1. trigonal K4Hf5O12 (#164): r²SCAN calculated density 6.85 g/cm3, signed distance to the hull of all other phases (positive above) -21 meV/atom, E_coh per atom 6.54 eV/atom
2. hexagonal ZrNbGa (#194): r²SCAN net magnetization 0.00 μB per atom
3. tetragonal Ba3PbCl8 (#139): HSE computed Eg (direct) 5.75 eV, computed Eg (with SOC) 4.62 eV
4. monoclinic Bi3O5 (#12): r2SCAN+rVV10 volume 15.9 Å³ per atom
5. Ti3TeS5 (P3m1): the RPA on formation and cohesion (on r2SCAN's orbitals) cohesive energy in the random-phase approximation 4.59 eV/atom
6. Ba5Bi2O2 (C2/m): HSE computed Eg (direct) 1.51 eV
7. hexagonal Ti10Sn3Sb3 (#189), (10-10) surface: r²SCAN surface energy σ 1.34 J m-2
8. Ga2GeSe (I-42d): HSE computed Eg (direct) 1.28 eV
9. Ir, (331) surface: r²SCAN surface energy σ 2.99 J m-2
10. Ba2TiO4 (I4/mmm): r²SCAN calculated density 5.99 g/cm3, signed distance to the hull of all other phases (positive above) 15 meV/atom, E_coh per atom 6.15 eV/atom [experiment: Ba2TiO4 (P21/c): density = 5.3 g/cm³ (pycnometric)]
11. Ca2CuGe2 (C2/m): r²SCAN shear modulus G 44 GPa, E 107 GPa
12. tetragonal K2MnV2O7 (#113): r2SCAN+U enthalpy of formation -2.39 eV/atom